Simulation summary

formula & space group & theory & static dielectric constant for point-charge screening \\
\hline
Bi3SbS6 & P2_1/m, no. 11 & r2SCAN+rVV10 & 57.2 \\
AlK3Te3 & P2_1/c, no. 14 & r2SCAN+rVV10 & 7.2 \\
MgHgGeSiAsP3 & P1 & r2SCAN+rVV10 & 13.6 \\
HfGe2O6 & P-31m, no. 162 & r2SCAN & 18.0 \\
SnZn3As2Te2 & P-4m2, no. 115 & r2SCAN+rVV10 & 12.8 \\